{"formula": "eringaite (calcium scandium silicate)", "case": "ion: Ag, by: interstitial, directions: 1", "xc": "HSE06 (on a learned potential's structures, which DFT didn't relax again where its forces were small, with any size correction from that potential's own relaxations, and in HSE06's lattice)", "remark": "here with no correction for the supercell's size", "HSE06 migration barrier of interstitial Ag along the lowest-energy path [eV]": 0.36}